Within TASK, defect complex of an oxygen vacancy and an added hydrogen atom near the a-Al₂O₃/a-In₃GaZn₂O₈ heterointerface (0.4 Å into the amorphous Al2O3 from interface 2) (remark: one site in one model; a metastable level in HSE06; the passivant doesn't stay bonded at the defect; includes a wider rearrangement of the stack; the same calculation in HSE06 missed its lab check) is found to have a thermodynamic charge-state transition energy (+2/+1) measured from the valence band top of amorphous In₃GaZn₂O₈ of 0.15 eV.
Within DFT-r2SCAN, V_O near the a-HfO₂/a-In₃GaZn₂O₈ interface (0.5 Å into the amorphous In3GaZn2O8 from interface 1) (remark: one site in one model; the glass itself may hold the carrier; a lower structure may be missing; the same calculation in HSE06 missed its lab check) is found to have a thermodynamic charge-state transition energy (+2/0) measured from the valence band top of amorphous In₃GaZn₂O₈ of 0.87 eV.